Calculated properties

We ran GGA-PBEsol on orthorhombic Ti2N2O (Cmc21) and found that its lowest optical phonon frequency at Γ (imaginary shown as negative) is 106.9 cm^-1, its orientationally averaged electronic relative permittivity εr,∞ is 6.024 and its long-wavelength refractive index n∞ averaged over polarisation directions is 2.454.

When tetragonal InMn2LiTe4 (I-42m) is calculated with optB88-vdW, the max. atomic spin moment ms is 4.423 μ_B.

When Ga substituting for Ge (site 1 of 2) in HfGe2SiO8 (Pmmm) (1 in 6) is calculated with TPSS (remark: doubtful: it includes the strain energy of another functional's geometry), the substitution energy E_sub is 0.8 eV.

When trigonal Sn2TiS6 (P-3m1) is calculated with rev-vdW-DF2, the computed largest spacing between adjacent energy levels near the Fermi level is 0.445 eV and the computed occupied-unoccupied gap is 0.445 eV.

When tetragonal Sc2GaBAl4N8 (I-4m2) is calculated with PET-OMat-S (machine-learned potential), the E_f is -1.1 eV atom⁻¹.

We ran DFT-LDA on 2H delafossite AlCuO2 (remark: doubtful: it includes the strain energy of another functional's geometry) and found that its E_f is -2.4 eV atom⁻¹.

When CoRuSi4 (P4/mmm) is calculated with GGA-PBE (remark: doubtful: it includes the strain energy of another functional's geometry), the energy relative to the composition-weighted average of CoSi2 and RuSi2 in their Fm-3m forms is -10.37 meV/atom.

In experiments on Co (fcc, Fm-3m), the work function is 5 eV. When a (001)-oriented surface of beta-Co (d_slab = 15.6 Å) is calculated with revPBE, the electron work function is 4.2 eV.

We ran GGA-PBEsol on trigonal Ge3Si (P3m1) and found that its lattice constant a is 3.967 Å and its c-axis lattice parameter is 12.99 Å.

When a neutral Se vacancy in Cd2SSe (R-3m) (28-atom cell) is calculated with GGA-PBEsol, the mean outward NN displacement Δr around the defect is 0.153 Å and the maximum atomic displacement in the host lattice is 0.156 Å.

When a (110)-oriented surface of cubic ZnLi (Pm-3m) (d_slab = 4.3 Å) is calculated with GGA-PBEsol, the electron work function is 3.0 eV.

Measurements on bulk GaN (cubic, F-43m) find a band gap of 3.23 eV (300 K). When the (110) surface of zinc-blende GaN (F-43m) (14.6 Å film) is calculated with WC, the computed direct band gap is 1.637 eV.

When a substitutional tin impurity at the gallium site (Sn(Ga)) (site 2 of 2) in trigonal Al3Ga2InN6 (P3m1) (1-in-6 replacement) is calculated with DFT-LDA (remark: doubtful: it includes the strain energy of another functional's geometry), the substitution energy E_sub is 3.0 eV.

When a (001) film of WMo2 (about 13 Å thick ({110} on the underlying cubic axes), with Co for the outermost Mo) is calculated with GGA-PBEsol, the average DOS within approximately ±0.2 eV of the Fermi level is 1.196 states/eV per atom and the spin polarisation in the vicinity of the Fermi level is -38.89 %.

We ran GGA-PBEsol on a substitutional boron impurity at the carbon site (B(C)) (next to 6 V) in cubic WV3C4 (Pm-3m) (6.25% B doping) and found that its lattice constant a is 4.197 Å, its ⟨d⟩ from the doped site to its 6 NNs is 2.165 Å and its relative change in volume per atom is 0.495 %.

We ran r²SCAN on a (11-20)-oriented surface of trigonal MoGeC2 (P3m1) (d_slab = 8.0 Å) and found that its electron work function is 4.5 eV.